[r²SCAN] BeTeO4 (space group I-4): ΔE_f = -1.48 eV/atom
[HSEsol] GaIn16Ba24P31 (space group P1): ΔE_f = -0.92 eV/atom
[r²SCAN] RhAgO3 (space group R-3): ΔE_f = -0.57 eV/atom
[r²SCAN] SnPdTh (space group Pnma), NM calculation: ΔE_f = -0.86 eV/atom
[r²SCAN] ferroelectric orthorhombic HfO2, NM calculation: ΔE_f = -3.78 eV/atom; vs experimental value: HfO2 (phase not stated): formation enthalpy -1145.5 kJ/mol
[r²SCAN] TiLu2O5 (space group Cmcm): ΔE_f = -3.62 eV/atom
[r²SCAN] Nb2Ba3O7 (space group I4/mmm): ΔE_f = -3.07 eV/atom
[r²SCAN] Cu2IrLa4Si3HCl (space group P3m1): ΔE_f = -1.00 eV/atom
[r²SCAN] WO3 (space group Amm2): ΔE_f = -2.30 eV/atom; vs experimental value: WO3 (P21/c): formation enthalpy -843.4 kJ/mol
[r²SCAN] Hf3GaN (space group Cmcm): ΔE_f = -1.15 eV/atom
[r2SCANh] Ir2SrS4 (space group P21/m): ΔE_f = -1.08 eV/atom
[r²SCAN] Sn2Ti4C3 (space group R-3m): ΔE_f = -0.76 eV/atom